Computed values

Task: estimate the N12 result for NaLaZr2O6 (Pmn2_1, #31) (remark: doubtful: it includes the strain energy of another functional's geometry).
Answer: relative energy E_rel (reference: R3 structure) -13.85 meV per atom